Within r²SCAN+D4, a neutral Cu interstitial in InAl4As4Sb [R3m] (40-atom cell, from the pure elements) is found to have a formation energy of 1.85 eV. Within r²SCAN+SOC, a neutral gold monovacancy in AuCu5 [Cmmm] (36-atom cell, Au-rich) (remark: doubtful: it includes the strain energy of another functional's geometry) is found to have a formation energy of 1.58 eV. Within MACE-MPA-0 (machine-learned potential), neutral nickel on the germanium site in CaNiRuGe2 [I-4m2] (25-atom cell, from the pure elements) is found to have a formation energy of 1.51 eV. Within DFT-HSE06, neutral interstitial zinc in ordered LaZn2In0.5Ga1.5 [P-4m2] (30-atom cell, from the pure elements) (remark: doubtful: it includes the strain energy of another functional's geometry) is found to have a formation energy of 2.43 eV. Within DFT-r2SCAN, a neutral Fe vacancy in FeSeS [P21/c] (24-atom cell, from the pure elements) is found to have a formation energy of 2.40 eV. Within DFT-r2SCAN, a neutral nitrogen monovacancy (4-fold site) in LaCoN3 [P-1] (30-atom cell, from the pure elements) is found to have a formation energy of 1.47 eV. Within r²SCAN+D3(BJ), neutral interstitial gallium in ordered In0.75Ga0.25Te0.25Se0.75 [Pmn21] (32-atom cell, from the pure elements) (remark: doubtful) is found to have a formation energy of 1.37 eV. Within DFT-r2SCAN, a neutral boron monovacancy in sodium strontium orthoborate [P21/c] (48-atom cell, from the pure elements) is found to have a formation energy of 10.43 eV.